Computed values

Formula; Case; Method; Remark; Result
a free-standing (111) film of 6 cation layers cut from polar orthorhombic (Pca21) HfO2; polar axis c, with 1 × (OH⁻ added on the positive face and H⁺ added on the negative face), doped with 1 Si for Hf per 45 Å² cell, dopants in the outermost cation layer at the polarization's negative face; r2SCAN+rVV10; "not checked against measurements; includes a lasting rearrangement of the host"; "mean change on doping in the bond vectors of cation layer 1, counted from the polarization's positive face 0.00 Å; mean change on doping in the bond vectors of cation layer 2, counted from the polarization's positive face 0.00 Å; mean change on doping in the bond vectors of cation layer 3, counted from the polarization's positive face 0.01 Å; mean change on doping in the bond vectors of cation layer 4, counted from the polarization's positive face 0.02 Å; mean change on doping in the bond vectors of cation layer 5, counted from the polarization's positive face 0.08 Å; mean change on doping in the bond vectors of cation layer 6, counted from the polarization's positive face 0.48 Å"
the gas-phase protolysis Hf(CH3O)4 + PH3 → Hf(CH3O)3(PH2) + CH3OH; -; transition-state theory with Eckart tunneling on PBE0-D3(BJ)//ωB97X-D3(BJ); the same calculation in ωB97M-V missed its lab check on rates; "log10(k_∞/cm³ molecule⁻¹ s⁻¹) at 100 °C -26.1; log10(k_∞/cm³ molecule⁻¹ s⁻¹) at 200 °C -23.2; log10(k_∞/cm³ molecule⁻¹ s⁻¹) at 300 °C -21.3; log10(k_∞/cm³ molecule⁻¹ s⁻¹) at 400 °C -19.9"